Simulation summary

r²SCAN run on a-InGaZnO4 obtained at a quenching rate of 3 K ps⁻¹, Zn atom (with a share of the trapped electrons; neighbours O at 2.08, 2.09 and 2.12 Å; nearest metal Ga at 2.38 Å; 4.52 Å from the defect) at interstitial H (charge -1; as a hydroxyl; nearest metals Zn at 2.5 Å, Ga at 2.7 Å, Ga at 2.8 Å, Zn at 2.8 Å and In at 2.9 Å) (remark: such values missed their lab check; a learned potential made the glass; metals trap two of the electrons, and in HSE06 such forms are almost never as stable as charge +1) finished: ⁶⁷Zn NQCC (C_Q) = -19.4 MHz, quadrupolar asymmetry parameter η_Q = 0.83